Calculated properties

Task: estimate the GGA-PBEsol result for diffusion of the interstitial B along the (211) twin boundary in C11b WSi2 (remark: not checked against measurements; some host atoms leave their sites in the lowest form).
Answer: segregation energy of the defect from the WSi2 lattice interior (negative = trapped at the boundary) -1.55 eV

Task: estimate the r²SCAN result for diffusion of the interstitial N along the coincidence interface of tetragonal WSi2(110) with Ti-terminated TiN(111) (coincidence-site match of 4:9 surface cells, θ = 0.2°, TiN strain 1.2%, 0.4%) (remark: this method missed its lab check; an idealized interface).
Answer: segregation energy of the defect from the WSi2 lattice interior (negative = trapped at the boundary) -3.89 eV